Calculated properties

When the fourth transition state in the aqueous oxidation of the In-N bond of InCl2(H2O)-NH2 (a cluster model of InN) by Br2 (3 further explicit waters, etchant at 1 mol/L, multistep oxidation; at this point: In-N breaks) is calculated with B3LYP-D4/C-PCM, the r(In–N_leaving) is 3.091 Å and the imaginary frequency magnitude is 78 cm⁻¹.
When the fcc Rh Σ9 (114)[1-10] symmetrical tilt grain boundary containing Mn (0.82 solute atoms per nm²) is calculated with GGA-PBEsol (remark: the same calculation in r2SCAN missed its lab check), the most negative segregation energy among the sites, from the most stable site in bulk Rh (negative = attractive) is -0.07 eV.
When an O atom (bonded to 3 In and 1 Zn; 2.71 Å from the defect) at an O vacancy holding one H (charge +1; as H on metal; the missing O was bonded to 3 In; nearest metals In at 2.0 Å, In at 2.3 Å, In at 2.3 Å, Zn at 3.0 Å and In at 3.4 Å) in amorphous In-Zn mixed oxide with a molar In-to-Zn ratio of 5:1 is calculated with r²SCAN (remark: such values missed their lab check; a learned potential made the glass), the nuclear quadrupole coupling constant C_Q of ¹⁷O is -1.07 MHz and the quadrupolar asymmetry is 0.80.
When the hydrogen-cadmium pair (H<sub>i</sub>–Cd<sub>Ga</sub>) in GaN (gallium nitride) (in its lowest form at each charge) is calculated with DD-r2SCAN (remark: not checked against measurements), the lowest principal value of the force dipole tensor at defect charge q = 0 (positive when it dilates the crystal) is 11.4 eV, the intermediate eigenvalue of the elastic dipole tensor in charge state 0 (positive for lattice expansion) is 15.6 eV and the elastic dipole tensor, max. principal value (q = 0, > 0 for expansion) is 15.8 eV.
When β-Ga<sub>2</sub>O<sub>3</sub> (space group C2/m) doped with 3.2×10²¹ cm⁻³ Mn (8.33% substitution on the Ga sublattice) (periodic array of neutral dopants, site beside 6 O, at the undoped r2SCAN lattice, site symmetry m, no spin-orbit coupling) is calculated with HSE06 on r2SCAN geometries (remark: not checked against measurements; another form is close in energy, and other methods may prefer it), the theoretical Ē(second-lowest majority-spin Mn d gap level) − E<sub>VBM</sub> is 4.04 eV, the theoretical bottom of the second-lowest majority-spin Mn d level in the gap (above the valence band edge) is 3.85 eV, the theoretical top of the second-lowest majority-spin Mn d level in the gap (above the valence band edge) is 4.13 eV, the occupation of the second-lowest majority-spin Mn d level in the band gap is 0.0 % and the share on Mn of the second-lowest majority-spin Mn d level in the gap is 67 %.
We ran r2SCAN on HSE06 geometries on the lithium-nitrogen pair (Li<sub>i</sub>–N<sub>O</sub>) in monoclinic HfO<sub>2</sub> (P2<sub>1</sub>/c, No. 14) (charge +1, spin 1/2, on the O site with 3 Hf at a mean 2.08 Å, about C1 symmetry, nucleus: Hf with 6 O at 2.07 to 2.23 Å, 1 N at 2.15 Å and 1 Li at 2.46 Å, 2.15 Å from the atom with the most spin) (remark: this charge is never the stable one) and found that its Voronoi spin population of the atom is -0.007 electrons.
We ran r2SCAN+rVV10 on the band of the symmetric C-H stretch of CH3 bonded to Al (4 modes per cell) at the reacting site after the step O-SiMe3* + Al2Me6 → O-Al2Me5* + SiMe4 (earlier: SiMe3(NMe2) binds at O-H and loses NMe2 as HNMe2) on (101)-oriented alpha-cristobalite SiO<sub>2</sub> with 4.9 Q3 Si-OH surface sites per nm² (1.6 nm² cell) (remark: such values missed their lab check in r2SCAN+rVV10; the product may have lower forms) and found that its intensity-weighted harmonic frequency ΣI_iω_i/ΣI_i is 2985 cm⁻¹, its anharmonic vibrational frequency in the Morse approximation is 2856 cm⁻¹ and its vibrational wavenumber in the harmonic approximation with hydrogen exchanged for deuterium is 2145 cm⁻¹.
We ran r²SCAN on substitutional As on the Si sublattice at the (211) twin boundary in C11b WSi<sub>2</sub> (substituting for Si 2.5 Å from the boundary plane, one solute atom per 0.85 nm²) (remark: not checked against measurements) and found that its segregation energy relative to a substitutional site in bulk WSi<sub>2</sub> (negative = favorable segregation) is -0.24 eV.
We ran r²SCAN on a substitutional calcium impurity at the gallium site in monoclinic Ga<sub>2</sub>O<sub>3</sub> (on the Ga site with 6 O neighbours at a mean 2.00 Å, net spin 1 μB at charge 0 and 0 μB at charge -1) (remark: the host also self-traps holes; such energies were too low in their lab check) and found that its Franck-Condon photoionization energy for hole release from charge 0 is 0.58 eV.
When the reaction HCl* → Cl* + H* on Si-terminated Mo<sub>3</sub>Si(110) precovered with 11.8 N per nm² (1.35 nm² cell) is calculated with RPBE//rev-vdW-DF2 (remark: the surface itself rearranges; the layer rearranges into a lower form than its reference; an adsorbed state may be short-lived; the layer has a lower arrangement that the search missed; counts from the reactant's rearranged layer; the top may be too high, as its layer is in a higher form than the reactant's; may include a further rebuilding of the surface; the barrier may be far too high, as the top wasn't joined to the reactant; no saddle, as the path falls straight to the products), the forward barrier on the proposed reaction coordinate, measured from the adsorbed reactant is 0.48 eV.
We ran r2SCAN+rVV10 on a C atom (bonded to H and 2 C, and to Zr of the surface; one of 3 alike) of intact adsorbed MgCp2 on clean monoclinic ZrO<sub>2</sub>(-111) surface (coverage 0.75 per nm²) (remark: partly dissociated, with a bond stretched by over 18%) and found that its d_C-H is 1.08 Å, its minimum C–C bond length is 1.41 Å, its largest bonded C–C distance is 1.42 Å, its carbon–zirconium bond distance to the surface is 2.74 Å and its height above the topmost non-hydrogen atom of the adsorbate-free surface is 1.5 Å.
When a C atom (in C6H15O3Si; bonded to 2 H, O and C; one of 3 alike) of reacted Si(OEt)4 (split into C6H15FO3Si (with F from the slab, with no bond to the surface) and C2H5O (on Si)) on Si(100)-(2×1), with one F on each dimer atom (coverage 0.85 per nm²) is calculated with r2SCAN+rVV10 (remark: other products may be lower), the d_C-H is 1.09 Å, the d_C-O is 1.43 Å, the d(C–C) is 1.51 Å and the height above the topmost non-hydrogen atom of the adsorbate-free surface is 2.8 Å.
When W on Hf's site next to interstitial H in HfZrO4 (Pc) (net spin 2 μB at charge +1 and 1 μB at charge 0, in a metastable form at charge +1) is calculated with HSE, the (+/0) level relative to the valence band maximum is 3.69 eV and the (+/0) level's depth below the conduction band minimum is 1.93 eV.
We ran RPBE on r2SCAN geometries on a substitutional nickel impurity at the silicon site in TiSi (titanium silicide) (Pnma, No. 62) (rich limits set by the pure elements or spontaneous vacancies, ignoring other compounds) (remark: not checked against measurements) and found that its heat of solution of bulk nickel at the Ti-rich limit is -0.76 eV and its heat of solution of bulk nickel at the Si-rich limit is 0.72 eV.
When an O atom (bonded to 4 Zn; 3.66 Å from the defect) at an O vacancy (charge 0; the missing O was bonded to 4 Zn; nearest metals Zn at 1.4 Å, Zn at 1.6 Å, Zn at 1.7 Å, Zn at 2.3 Å and Zn at 3.1 Å) in amorphous In-Zn mixed oxide with a molar In-to-Zn ratio of 1:2 is calculated with r²SCAN (remark: such values missed their lab check; a learned potential made the glass), the nuclear quadrupole coupling constant C_Q of ¹⁷O is 2.85 MHz and the quadrupolar asymmetry is 0.62.
We ran transition-state theory on PBEsol with r2SCAN+rVV10's prefactor on a single Sn adatom at a close-packed step of Ag(100) (remark: the same calculation in r2SCAN+rVV10 missed its lab check on barriers) and found that its adatom jump rate per path on the terrace at 25 °C is 33 s⁻¹, its adatom jump rate per path on the terrace at 100 °C is 5000 s⁻¹, its adatom jump rate per path on the terrace at 250 °C is 1.5e+06 s⁻¹ and its adatom jump rate per path on the terrace at 400 °C is 3.6e+07 s⁻¹.
We ran harmonic transition-state theory on optB88-vdW//rev-vdW-DF2 on the reaction Mo(N(CH3)2)3(NH)* → Mo(N(CH3)2)2(NH)* + N(CH3)2* on Mo/N-terminated β-Mo2N(001) (remark: the same calculation in rev-vdW-DF2 missed its lab check on barriers) and found that its log10 of the forward rate constant in s⁻¹ at 200 °C is 5.1, its log10 of the forward rate constant in s⁻¹ at 300 °C is 6.6, its log10 of the forward rate constant in s⁻¹ at 400 °C is 7.7 and its log10 of the reverse rate constant in s⁻¹ at 300 °C, per site at unit coverages is 8.1.
When NH<sub>3</sub>-facilitated splitting of the B(OH)F-OSi(OH)<sub>3</sub> cluster (borosilicate glass model) at its B-O linkage by a water molecule in aqueous medium (3 further explicit waters, etchant at 1 mol/L, associative path) is calculated with PBE0-D3(BJ)/SMD//B3LYP-D4 (remark: this method missed its lab check), the ΔG‡ at 25 °C (maximum rise in G from the reactants or any prior minimum) is 56.4 kJ/mol and the decadic logarithm of the Eyring–Polanyi rate per bond in s⁻¹ at 25 °C with etchant at 1 mol dm⁻³ is 2.9.
We ran r2SCAN+rVV10 on a slab model of the monoclinic HfO<sub>2</sub> (-111) surface (P21/c, free-standing, 6 cation layers) (bare, doped with 1 Ti for Hf per 44 Å² cell, dopants in the outermost cation layer) (remark: not checked against measurements) and found that its mean doping-induced bond-vector change in cation layer 1 from the dopant-side face is 0.14 Å, its mean doping-induced bond-vector change in cation layer 2 from the dopant-side face is 0.03 Å, its mean doping-induced bond-vector change in cation layer 3 from the dopant-side face is 0.01 Å, its mean doping-induced bond-vector change in cation layer 4 from the dopant-side face is 0.00 Å, its mean doping-induced bond-vector change in cation layer 5 from the dopant-side face is 0.00 Å and its mean doping-induced bond-vector change in cation layer 6 from the dopant-side face is 0.00 Å.
When Al(CH<sub>3</sub>)<sub>2</sub>Cl on Al/Sc-terminated Al<sub>3</sub>Sc(111) in the presence of preadsorbed bromine (7.7 × 10¹⁴ atoms/cm²) (1.16 nm² cell) is calculated with RPBE//rev-vdW-DF2 (remark: the same calculation in rev-vdW-DF2 missed its lab check on clean surfaces; an adsorbed state may be short-lived; it binds differently on the clean surface), the adsorption energy penalty vs. the clean surface (positive = weaker binding) is 0.76 eV.
We ran HSE06 on r2SCAN geometries on an O atom (bonded to 3 Ga; 3.14 Å from the defect) at an O vacancy with one H 4.1 Å away (charge +1; as H on metal; the missing O was bonded to 3 Ga; the metals nearest to the vacant site are Ga at 2.2 Å, Ga at 2.6 Å, Ga at 2.9 Å, Ga at 3.1 Å and Ga at 3.1 Å) in amorphous In-Ga oxide (In:Ga = 1:5) (remark: such values missed their lab check; a learned potential made the glass) and found that its nuclear quadrupole coupling constant C_Q of ¹⁷O is 5.38 MHz.
When gaseous SiCpH3 (name: (cyclopentadienyl)silane) is calculated with binary-encounter-Bethe (BEB) theory on G0W0 levels//ωB97X-D3(BJ) (remark: not checked against measurements), the total electron impact ionisation cross-section at 70 eV is 16.7 Å², the total electron impact ionisation cross-section at 100 eV is 15.9 Å², the total electron impact ionisation cross-section at 200 eV is 12.3 Å², the total electron impact ionisation cross-section at 500 eV is 7.04 Å² and the total electron impact ionisation cross-section at 1000 eV is 4.23 Å².
When a substitutional vanadium impurity at the tin site in rutile SnO<sub>2</sub> (P4<sub>2</sub>/mnm, No. 136) (charge 0, spin 1/2, about D2h symmetry, nucleus: Sn with 6 O at 2.06 to 2.08 Å, 3.7 Å from the atom with the most spin, mean of 4 alike) is calculated with DD-PBE0 on HSE06 geometries, the Voronoi spin population of the atom is 0.002 electrons.
When a single Cr adatom on Al(111) is calculated with RPBE (remark: the same calculation in r2SCAN+rVV10 missed its lab check on metal adatoms), the adsorption energy relative to the free atom (negative = bound) is -1.780 eV.
When the hydrogen-vacancy pair (H<sub>i</sub>–V<sub>Y</sub>) in cubic Y<sub>2</sub>O<sub>3</sub> (Ia-3, No. 206) (charge -1, spin 1/2, on the Y site with 6 O at a mean 2.28 Å, about C1 symmetry, nucleus: O with 3 Y at 2.19 to 2.21 Å and 1 H at 2.34 Å, 3.16 Å from the atom with the most spin) is calculated with PBEsol on HSE06 geometries (remark: this charge is never the stable one), the isotropic part of the ¹⁷O hyperfine tensor is -4.33 MHz, the A<sub>dip</sub>(¹⁷O) (A∥ = A<sub>iso</sub> + 2A_dip) is -9.84 MHz, the ¹⁷O quadrupolar coupling constant C<sub>Q</sub> is -1.21 MHz and the Voronoi spin population of the atom is 0.066 electrons.
When the reaction Si2H6* + Cl* → SiH3SiH2* + HCl* on Si-terminated PtSi(011) (axes b < a < c) precovered with 6.3 Cl per nm² (1.58 nm² cell) is calculated with r2SCAN+rVV10//rev-vdW-DF2 (remark: not checked against measurements; the layer rearranges into a higher form than its reference, and a lower one may exist), the ΔE of reaction with adsorbates at infinite separation is 0.15 eV.
We ran HSE06 on r2SCAN geometries on an O atom (bonded to 1 In, 1 Ga and 1 Zn; to 1 In, 2 Ga and 1 Zn without the defect; 3.88 Å from the defect) at interstitial H (charge -1; as H on metal; nearest metals In at 1.9 Å, In at 2.1 Å, Ga at 2.8 Å, In at 3.0 Å and Ga at 3.0 Å) in amorphous 1:4:1 indium-gallium-zinc oxide (remark: such values missed their lab check; a learned potential made the glass; usually not the lowest form at this charge; the sign means little, as η is near 1) and found that its nuclear quadrupole coupling constant C_Q of ¹⁷O is -4.87 MHz.
When interstitial Bi in amorphous Ni<sub>60</sub>Nb<sub>40</sub> (relaxed from the largest voids, mean over sites) is calculated with r²SCAN (remark: this method missed its lab check; a learned potential made the glass; some hops end in hardly any well; single hops understate the barrier to diffusion), the lowest hopping barrier (single jump) is 1.46 eV.
When the removal of one surface atom as MoBr5(g) on initially bare Mo(211), after adsorbing 8.3 Br per nm² (0.97 nm² cell) is calculated with rev-vdW-DF2//r2SCAN+rVV10 (remark: not checked against measurements; an upper bound; r2SCAN+rVV10's magnetism here may be an artefact), the ΔE<sub>removal</sub> at the most favorable site found, with any ligands drawn from the surface is 10.17 eV.
When (100) cleavage of AlN (aluminum nitride) (F-43m, No. 216) (cut between atomic planes 1.09 Å apart, with N outermost on one side and Al on the other) is calculated with r²SCAN, the traction at a rigid opening displacement of 0.15 Å is 35.0 GPa, the traction at a rigid opening displacement of 0.3 Å is 62.2 GPa, the traction at a rigid opening displacement of 0.45 Å is 80.7 GPa, the traction at a rigid opening displacement of 0.6 Å is 90.8 GPa, the traction at a rigid opening displacement of 0.66 Å is 91.8 GPa and the traction at a rigid opening displacement of 0.8 Å is 87.7 GPa.
When Ti_Mo at the (114)[1-10] symmetric tilt grain boundary in C11b MoSi<sub>2</sub> (substituting for Mo 0.5 Å from the boundary plane, one solute atom per 0.81 nm²) is calculated with r²SCAN (remark: not checked against measurements), the segregation energy relative to a substitutional site in bulk MoSi<sub>2</sub> (negative = favorable segregation) is -0.69 eV.
We ran r2SCAN+rVV10 on the removal of one surface atom as GaBr3(g) on pristine GaAs(110) after adsorption of 4.4 HBr/nm² (1.35 nm² cell) (remark: not checked against measurements; an upper bound) and found that its ΔE<sub>removal</sub> at the most favorable site found, with any ligands drawn from the surface is 3.80 eV.